Calculated properties

formula; symmetry; method; enthalpy of formation [eV per atom]
LaPoI; P21/c; r²SCAN; -1.6
CoFeTi; Imma; r²SCAN; -0.2
MgLi2GeSe4; Pmn21; r2SCAN+rVV10; -1.0
Ba2La2Ac2Rh11; P-3m1; PBE; -0.4
BeGeCl4; P21/m; vdW-DF-cx; -1.2
Sr2Ti2As2H3; I4/mmm; r2SCAN+rVV10; -1.0
Al3Ga2Ge3Te4; Pmn21; r2SCAN+rVV10; -0.3
Bi2Ti3CsSb3; P63/mmc; r2SCAN+rVV10; -0.5
CdNaF3; R3c; r²SCAN; -2.7
MgThSb; I4/mmm; PBE; -0.6
IrPtSi; Pnma; r²SCAN; -0.7
RePt3B; P-3m1; PBEsol; -0.2
Ruddlesden-Popper barium orthoplumbate; I4/mmm; r2SCAN+rVV10; -2.3
Ni2ThTb2; C2/m; BEEF-vdW; -0.4
CrB-type GaSc; -; PBE; -0.6
Be2Cu5Mn; I4/mmm; r²SCAN; -0.1